DFT results

According to PBEsol on r²SCAN+rVV10 geometries, rocksalt CaO (stress-free, space group Fm-3m, pseudocubic axes a ≤ b ≤ c) (remark: not checked against measurements) has a mean Born dynamical charge of calcium in the a direction of 2.36 e, a mean Born charge of calcium in the b direction of 2.36 e, a mean cc component of the Born effective charge tensor of Ca of 2.36 e, a mean Born dynamical charge of oxygen in the a direction of -2.36 e, a mean Born charge of oxygen in the b direction of -2.36 e and a mean cc component of the Born effective charge tensor of O of -2.36 e.

According to PBEsol on r²SCAN+rVV10 geometries, the perovskite polymorph of CaTiO3 (Pnma, stress-free, axes a_pc ≤ b_pc ≤ c_pc) (remark: not checked against measurements) has a mean Born dynamical charge of calcium in the a direction of 2.41 e, a mean Born charge of calcium in the b direction of 2.45 e, a mean cc component of the Born effective charge tensor of Ca of 2.45 e, a mean Born dynamical charge of titanium in the a direction of 7.02 e, a mean Born charge of titanium in the b direction of 6.99 e and a mean cc component of the Born effective charge tensor of Ti of 6.99 e.

At the PBEsol on r²SCAN+rVV10 geometries level, perovskite CaTiO3 with 1 Ti for Ca and 1 Ca vacancy in 8 formula units (lowest arrangement found, stress-free, space group Pmm2, pseudocubic axes a ≤ b ≤ c) (remark: not checked against measurements) shows a mean Born dynamical charge of calcium in the a direction of 2.36 e, a mean Born charge of calcium in the b direction of 2.52 e, a mean cc component of the Born effective charge tensor of Ca of 2.66 e, a mean Born dynamical charge of titanium in the a direction of 6.57 e, a mean Born charge of titanium in the b direction of 6.36 e and a mean cc component of the Born effective charge tensor of Ti of 5.23 e.

At the PBEsol on r²SCAN+rVV10 geometries level, a perovskite cell of 8 CaTiO3 units with co-substitution of 6 Ca by Y and 6 Ti by Al (one stress-free SQS supercell, Pm symmetry, a_pc ≤ b_pc ≤ c_pc) (remark: not checked against measurements) shows a mean Born dynamical charge of calcium in the a direction of 2.41 e, a mean Born charge of calcium in the b direction of 2.56 e, a mean cc component of the Born effective charge tensor of Ca of 2.76 e, a mean Born dynamical charge of yttrium in the a direction of 3.80 e, a mean Born charge of yttrium in the b direction of 3.97 e and a mean cc component of the Born effective charge tensor of Y of 3.81 e.

According to PBEsol on r²SCAN+rVV10 geometries, perovskite CaZrO3 ((110) film at +2% biaxial strain, space group Pnma, pseudocubic axes a ≤ b) (remark: not checked against measurements) has a mean Born dynamical charge of calcium in the a direction of 2.44 e, a mean Born charge of calcium in the b direction of 2.44 e, a mean cc component of the Born effective charge tensor of Ca of 2.35 e, a mean Born dynamical charge of zirconium in the a direction of 5.88 e, a mean Born charge of zirconium in the b direction of 5.88 e and a mean cc component of the Born effective charge tensor of Zr of 5.71 e.

According to PBEsol on r²SCAN+rVV10 geometries, RP-phase Sr2TiO4 with 2 Ca_Sr per 4 f.u. (lowest arrangement found, stress-free, space group Cm, the ideal Ruddlesden-Popper cell's axes a ≤ b) (remark: not checked against measurements; its symmetry isn't settled) has a mean Born dynamical charge of calcium in the a direction of 2.32 e, a mean Born charge of calcium in the b direction of 2.35 e, a mean cc component of the Born effective charge tensor of Ca of 2.69 e, a mean Born dynamical charge of strontium in the a direction of 2.37 e, a mean Born charge of strontium in the b direction of 2.37 e and a mean cc component of the Born effective charge tensor of Sr of 2.71 e.

According to PBEsol on r²SCAN+rVV10 geometries, Ca-alloyed rock-salt MgO containing 8 Ca in place of Mg per 16 formula units (one quasirandom arrangement, vanishing stress tensor, sp. gr. P1, pseudocubic directions labeled so that a ≤ b ≤ c) (remark: not checked against measurements) has a mean Born dynamical charge of calcium in the a direction of 2.33 e, a mean Born charge of calcium in the b direction of 2.35 e, a mean cc component of the Born effective charge tensor of Ca of 2.35 e, a mean Born dynamical charge of magnesium in the a direction of 2.08 e, a mean Born charge of magnesium in the b direction of 2.07 e and a mean cc component of the Born effective charge tensor of Mg of 2.07 e.

At the PBEsol on r²SCAN+rVV10 geometries level, a perovskite cell of 8 CaTiO3 units with co-substitution of 1 Ti by Ga and 1 O by F (lowest-energy configuration found, zero stress, space group P1, pseudocubic axes with a ≤ b ≤ c) (remark: not checked against measurements) shows a mean Born dynamical charge of calcium in the a direction of 2.40 e, a mean Born charge of calcium in the b direction of 2.43 e, a mean cc component of the Born effective charge tensor of Ca of 2.50 e, a mean Born dynamical charge of titanium in the a direction of 6.69 e, a mean Born charge of titanium in the b direction of 6.68 e and a mean cc component of the Born effective charge tensor of Ti of 6.42 e.

According to PBEsol on r²SCAN+rVV10 geometries, a rutile TiO2 supercell (8 formula units) with 1 Ca and 2 Ta substituting for Ti atoms (space group Cm, lowest-energy configuration sampled, fully relaxed at zero pressure, a ≤ b in the parent rutile frame) (remark: not checked against measurements) has a mean Born dynamical charge of calcium in the a direction of 2.69 e, a mean Born charge of calcium in the b direction of 2.69 e, a mean cc component of the Born effective charge tensor of Ca of 3.10 e, a mean Born dynamical charge of oxygen in the a direction of -2.83 e, a mean Born charge of oxygen in the b direction of -2.83 e and a mean cc component of the Born effective charge tensor of O of -3.23 e.

At the PBEsol on r²SCAN+rVV10 geometries level, RP Ca2HfO4 (Pbca film, -2% equibiaxial strain in the (001) film plane, a ≤ b in the ideal Ruddlesden-Popper cell setting) (remark: not checked against measurements) shows a mean Born dynamical charge of calcium in the a direction of 2.31 e, a mean Born charge of calcium in the b direction of 2.31 e, a mean cc component of the Born effective charge tensor of Ca of 2.54 e, a mean Born dynamical charge of hafnium in the a direction of 5.57 e, a mean Born charge of hafnium in the b direction of 5.57 e and a mean cc component of the Born effective charge tensor of Hf of 4.79 e.

At the PBEsol on r²SCAN+rVV10 geometries level, RP-phase Sr4Ti3O10 with 4 Ca_Sr per 2 f.u. (lowest arrangement found, stress-free, space group Aea2, the ideal Ruddlesden-Popper cell's axes a ≤ b) (remark: not checked against measurements; the Ruddlesden-Popper cell can't hold tilts that may lower it) shows a mean Born dynamical charge of calcium in the a direction of 2.31 e, a mean Born charge of calcium in the b direction of 2.31 e, a mean cc component of the Born effective charge tensor of Ca of 3.02 e, a mean Born dynamical charge of strontium in the a direction of 2.56 e, a mean Born charge of strontium in the b direction of 2.56 e and a mean cc component of the Born effective charge tensor of Sr of 2.24 e.

According to PBEsol on r²SCAN+rVV10 geometries, perovskite CaTiO3 with 1 Ca vacancy and 1 O vacancy in 8 formula units (lowest arrangement found, stress-free, space group P1, pseudocubic axes a ≤ b ≤ c) (remark: not checked against measurements; functionals give different space groups) has a mean Born dynamical charge of calcium in the a direction of 2.41 e, a mean Born charge of calcium in the b direction of 2.45 e, a mean cc component of the Born effective charge tensor of Ca of 2.47 e, a mean Born dynamical charge of titanium in the a direction of 6.47 e, a mean Born charge of titanium in the b direction of 6.35 e and a mean cc component of the Born effective charge tensor of Ti of 6.02 e.

According to PBEsol on r²SCAN+rVV10 geometries, perovskite CaTiO3:Al,Nb (1 Al_Ti + 1 Nb_Ti per 8 f.u.) (lowest-energy config. found, stress = 0, SG P-1, pseudocubic a ≤ b ≤ c) (remark: not checked against measurements) has a mean Born dynamical charge of calcium in the a direction of 2.46 e, a mean Born charge of calcium in the b direction of 2.48 e, a mean cc component of the Born effective charge tensor of Ca of 2.48 e, a mean Born dynamical charge of titanium in the a direction of 6.72 e, a mean Born charge of titanium in the b direction of 6.73 e and a mean cc component of the Born effective charge tensor of Ti of 6.67 e.

At the PBEsol on r²SCAN+rVV10 geometries level, perovskite-phase CaTiO3 with Hf occupying 2 of the Ti sites in 8 formula units (one quasirandom arrangement, vanishing stress tensor, sp. gr. P21, pseudocubic directions labeled so that a ≤ b ≤ c) (remark: not checked against measurements) shows a mean Born dynamical charge of calcium in the a direction of 2.46 e, a mean Born charge of calcium in the b direction of 2.43 e, a mean cc component of the Born effective charge tensor of Ca of 2.41 e, a mean Born dynamical charge of hafnium in the a direction of 6.32 e, a mean Born charge of hafnium in the b direction of 6.48 e and a mean cc component of the Born effective charge tensor of Hf of 5.58 e.